At the PET-OMat-S (machine-learned potential) level, In2PAs [R3m] shows a ΔE_f of -0.2 eV/atom. At the DFT (PBEsol) level, CoVLi2S4 [No. 12] shows a ΔE_f of -1.0 eV/atom.